According to PET-MAD-S 1.6 (machine-learned potential), GePb5C2 (R3m) has a wavenumber of the lowest-lying optical phonon at the Brillouin zone centre (negative if imaginary) of 12.31 cm⁻¹.
At the PBEsol level, AlZn2V (P4/mmm) (lattice parameters set to NbZn2Al values) shows a wavenumber of the lowest-lying optical phonon at the Brillouin zone centre (negative if imaginary) of 141.3 cm⁻¹.
At the HSE06+D3(BJ) level, Ga3InTe2Se2 (R3m) ((0001) in-plane biaxial strain of +0.5%) shows a wavenumber of the lowest-lying optical phonon at the Brillouin zone centre (negative if imaginary) of 23.98 cm⁻¹.
According to LDA, CuAuSb (F-43m) has a wavenumber of the lowest-lying optical phonon at the Brillouin zone centre (negative if imaginary) of 110.3 cm⁻¹.
According to MACE-MPA-0 (machine-learned potential), TiHfO (P3m1) (lattice parameters set to HfZrO values) has a wavenumber of the lowest-lying optical phonon at the Brillouin zone centre (negative if imaginary) of 81.74 cm⁻¹.
At the PET-OMat-S (machine-learned potential) level, Ir6WZr (P-6m2) shows a wavenumber of the lowest-lying optical phonon at the Brillouin zone centre (negative if imaginary) of 90.35 cm⁻¹.
At the HSE06 level, ZnAgCd2Ba (I4mm) shows a wavenumber of the lowest-lying optical phonon at the Brillouin zone centre (negative if imaginary) of 64.61 cm⁻¹.
According to PBEsol, AgLi2NaI4 (I-42m) (-4.5% [110] uniaxial strain, lateral dimensions fixed) has a wavenumber of the lowest-lying optical phonon at the Brillouin zone centre (negative if imaginary) of 25.07 cm⁻¹, an average electronic part of the relative permittivity of 3.613 and a directionally averaged long-wavelength refractive index of 1.901.
According to PET-MAD-S 1.6 (machine-learned potential), TlZnCsF4 (I4mm) has a wavenumber of the lowest-lying optical phonon at the Brillouin zone centre (negative if imaginary) of 36.06 cm⁻¹.
According to r2SCAN, Ta2Si (P-3m1) (-3% biaxial strain in the (10-10) plane) has a wavenumber of the lowest-lying optical phonon at the Brillouin zone centre (negative if imaginary) of 126.4 cm⁻¹.
At the PBEsol level, LaLuCu2O2Se2 (P4mm) (-1% biaxial strain in the (100) plane) shows a wavenumber of the lowest-lying optical phonon at the Brillouin zone centre (negative if imaginary) of 56.78 cm⁻¹.
According to r²SCAN+D3(BJ)-ATM, Bi2Si2O7 (C2/m) has a wavenumber of the lowest-lying optical phonon at the Brillouin zone centre (negative if imaginary) of 59.11 cm⁻¹, an average electronic part of the relative permittivity of 3.979 and a directionally averaged long-wavelength refractive index of 1.995.
According to PET-MAD-S 1.6+D3(BJ) (machine-learned potential), chalcopyrite zinc tin antimonide has a wavenumber of the lowest-lying optical phonon at the Brillouin zone centre (negative if imaginary) of 55.72 cm⁻¹.
According to SevenNet-l3i5+D3(BJ) (machine-learned potential), YAlO2S (P4mm) has a wavenumber of the lowest-lying optical phonon at the Brillouin zone centre (negative if imaginary) of 211.7 cm⁻¹.
According to PBEsol, InKO2 (R-3m) (lattice parameters set to KLuO2 values) has a wavenumber of the lowest-lying optical phonon at the Brillouin zone centre (negative if imaginary) of 102.4 cm⁻¹, an average electronic part of the relative permittivity of 3.993, a directionally averaged long-wavelength refractive index of 1.998 and a linear birefringence (e-ray index minus o-ray index) of -0.204.
According to HSE06, Si2CN4 (Aea2) has a wavenumber of the lowest-lying optical phonon at the Brillouin zone centre (negative if imaginary) of 103.7 cm⁻¹.
According to PBEsol, Mg4Rb2KCsP4 (I4mm) ((100) in-plane biaxial strain of +2%) has a wavenumber of the lowest-lying optical phonon at the Brillouin zone centre (negative if imaginary) of 58.28 cm⁻¹, an average electronic part of the relative permittivity of 6.391 and a directionally averaged long-wavelength refractive index of 2.528.
At the PBEsol level, BaSi6N8O (Imm2) ((001) in-plane biaxial strain of -3.6%) shows a wavenumber of the lowest-lying optical phonon at the Brillouin zone centre (negative if imaginary) of 74.18 cm⁻¹, an average electronic part of the relative permittivity of 4.328 and a directionally averaged long-wavelength refractive index of 2.080.
At the rVV10 level, ZrV2S5Te (P3m1) (lattice parameters set to V2MoS5Te values) shows a wavenumber of the lowest-lying optical phonon at the Brillouin zone centre (negative if imaginary) of 18.53 cm⁻¹.
At the SevenNet-0 (machine-learned potential) level, Sc4PAsBi2 (P2/m) ([010]–[001] shear strain: +3.6%) shows a wavenumber of the lowest-lying optical phonon at the Brillouin zone centre (negative if imaginary) of 37.77 cm⁻¹.
According to HSE06, MgAgZn2 (P4/mmm) (on the lattice of MgPdZn2) has a wavenumber of the lowest-lying optical phonon at the Brillouin zone centre (negative if imaginary) of 116.0 cm⁻¹.
According to r2SCAN, AuPtRuV (Pmmm) ((100) in-plane biaxial strain of -3%) (remark: doubtful) has a wavenumber of the lowest-lying optical phonon at the Brillouin zone centre (negative if imaginary) of 96.21 cm⁻¹.
At the N12 level, dicopper tin trisulfide (Cc) shows a wavenumber of the lowest-lying optical phonon at the Brillouin zone centre (negative if imaginary) of 56.90 cm⁻¹.
At the MACE-MPA-0 (machine-learned potential) level, ordered CdSe0.6Te0.4 (R3m) (uniaxial strain ∥ [0001]: -0.75%) shows a wavenumber of the lowest-lying optical phonon at the Brillouin zone centre (negative if imaginary) of 21.57 cm⁻¹.